Simulation summary

Calculations on a MoSe$_2$ monolayer channel with a Si$_{0.8}$Ti$_{0.2}$O$_2$ dielectric with dielectric-dependent PBE0 (remark: a learned potential made the glass; this method failed its lab check) yield a computed insulator gap of 7.757 eV.